With HSE06, we obtain for the SrUO4(11-20) surface in No. 166 (7.8 Å thick) an E_surf of 0.77 J m-2.
Calculations on the AlB2As3(100) surface in No. 119 (3.5 Å thick) with HSE12s (remark: doubtful: it includes the strain energy of another functional's geometry) yield an E_surf of 0.71 J m-2.
With r²SCAN, we obtain for the v_Si^{×} defect in SrRh2SiGe in No. 107 (25-atom simulation cell) an average outward displacement of the defect's nearest neighbors of 0.054 angstrom and a maximum host-atom displacement of 0.115 angstrom.
With mBJ, we obtain for InAl5Sb6 in No. 6 a theoretical width of the largest electronic gap close to EF of 1.524 eV and a theoretical energy gap between occupied and unoccupied states of 1.524 eV.
Calculations on orthorhombic GdNiO3 with HSE06 yield a largest local spin magnetic moment μ_spin of 6.934 Bohr magnetons.
Calculations on the v_Bi^{×} defect (next to 3 P and 3 S) in Bi3PS3 in No. 11 (28-atom supercell, referenced to the pure elements) with r²SCAN yield a defect formation energy of 3.21 eV.
Calculations on the (001) surface of WRh3 in Pmmn (9.5 Å film) with GGA-PBEsol yield a N(E) within ~0.2 eV of EF of 1.097 states/eV per atom.
Calculations on the Sn_Zn defect in AuCu3Zn4 in No. 123 (substituted fraction x = 1/16) with WC (remark: doubtful: it includes the strain energy of another functional's geometry) yield a ΔE_sub of 0.90 eV.
Calculations on HfNb2IrO8 in No. 65 with HSEsol yield a theoretical band gap of 0.00 eV.
With HSE06, we obtain for K2Cu3Se4O12 in No. 2 a theoretical energy gap between occupied and unoccupied states of 3.264 eV and a largest local spin magnetic moment μ_spin of 0.784 Bohr magnetons.
Calculations on BaCdOS in No. 186 with SevenNet-0 (machine-learned potential) yield a formation energy of -1.68 eV per atom.
Calculations on MgHg2ZnTe4 in R3m with PET-MAD-S 1.6 (machine-learned potential) yield a single-crystal elastic constant C44 of 11.56 GPa, a ν (Hill average) of 0.344, a polycrystalline longitudinal elastic wave velocity vl of 3.051 km s⁻¹, a transverse acoustic velocity vT in polycrystalline form of 1.486 km s⁻¹ and a θD from elastic constants of 154.6 K.